First-principles data

| Formula | Case | Functional | q_IAO(Hf) [e] | Intrinsic atomic orbital charge on the maltolate ligand [e] | Mean q_IAO per OH ligand [e] | net charge on the water ligand from IAO population analysis [e] | Most positive H atomic charge (IAO) [e] |
|---|---|---|---|---|---|---|---|
| uncharged aqueous species [Hf(C6H5O3)(OH)3(H2O)] | distorted octahedral, singlet, ligand bound by 1 carbonyl O and 1 phenolic O; ligand, in any protonation state: maltolate | ωB97M-V/SMD//B3LYP-D4 with no outer waters | 1.71 | -0.41 | -0.49 | 0.17 | 0.437 |